Calculated properties

[r2SCAN+rVV10] SiZrON glass (35.6 at.% Si, 1.9 at.% Zr, 37.5 at.% O and 25 at.% N) (remark: a learned potential made the glass; the cells have voids; this method failed its lab check; its conductivities tend to be low): harmonic Allen-Feldman heat conductivity at 300 K = 0.925 W/mK, thermal diffusivity D at T = 300 K = 0.518 mm²/s
[r2SCAN+rVV10] S-Si glass (29 at.% Si, balance S) (remark: a learned potential made the glass): mean Z*_S = -0.95 e, mean Z*_Si = 2.33 e
[r2SCAN+rVV10] Te-As-Se glass (37 at.% As and 23 at.% Se, balance Te) (remark: a learned potential made the glass): isochoric specific heat capacity from harmonic phonons at 100 K = 0.195 J/(g K), isochoric specific heat capacity from harmonic phonons at 150 K = 0.224 J/(g K), isochoric specific heat capacity from harmonic phonons at 200 K = 0.237 J/(g K), isochoric specific heat capacity from harmonic phonons at 250 K = 0.244 J/(g K), isochoric specific heat capacity from harmonic phonons at 300 K = 0.248 J/(g K), isochoric specific heat capacity from harmonic phonons at 400 K = 0.252 J/(g K)
[r2SCAN+rVV10] Se-Si-S-Ge glass (26 at.% Si, 13 at.% S and 5 at.% Ge, balance Se) (remark: a learned potential made the glass): mass density ρm = 3.21 g cm⁻³
[r2SCAN+rVV10] amorphous 87SiO2-10.2Y2O3-2.8B2O3 (mol%) (remark: a learned potential made the glass; this method failed its lab check; its conductivities tend to be low): harmonic Allen-Feldman heat conductivity at 300 K = 0.749 W/mK, thermal diffusivity D at T = 300 K = 0.409 mm²/s
[HSE] TiO2 glass, S atom occupying a Ti site, site-averaged (remark: this method missed its lab check; a learned potential made the glass): vertical CTL (0 → +1) vs. VBM = 0.26 eV, EC − Et, vertical transition 0 → +1 = 3.98 eV
[r2SCAN+rVV10] amorphous Al70Hf18Si12 oxynitride with 50% N (remark: a learned potential made the glass): mass density ρm = 4.74 g cm⁻³
[r²SCAN] amorphous Fe78B13Mo9 (remark: a learned potential made the glass): isochoric specific heat capacity from harmonic phonons at 100 K = 0.225 J/(g K), isochoric specific heat capacity from harmonic phonons at 150 K = 0.313 J/(g K), isochoric specific heat capacity from harmonic phonons at 200 K = 0.362 J/(g K), isochoric specific heat capacity from harmonic phonons at 250 K = 0.391 J/(g K), isochoric specific heat capacity from harmonic phonons at 300 K = 0.409 J/(g K), isochoric specific heat capacity from harmonic phonons at 400 K = 0.430 J/(g K)